Simulation summary

crystal	symmetry	case	theory	principal ¹⁷O hyperfine value (smallest in size) [MHz]	principal ¹⁷O hyperfine value (middle in size) [MHz]	principal ¹⁷O hyperfine value (largest in size) [MHz]	core-polarization part of the isotropic ¹⁷O hyperfine coupling [MHz]
monoclinic HfO2	P21/c	S on O's site next to Ti on Hf's site, charge -1, spin 1/2, on the O site with 3 Hf at a mean 2.08 Å, about C1 symmetry, nucleus: O with 1 Ti at 2.12 Å and 3 Hf at 2.14 to 2.25 Å, 2.12 Å from the atom with the most spin	DFT-HSE06	-2.70	3.32	4.06	0.47
alpha-Al₂O₃	R3̄c	defect pair of a substitutional magnesium impurity at the aluminum site and a copper interstitial, charge +1, spin 1/2, about C1 symmetry, nucleus: O with 4 Al at 1.90 to 2.08 Å and 1 Cu at 2.09 Å, 2.09 Å from the atom with the most spin	DFT-HSE06	2.82	4.57	4.77	-0.38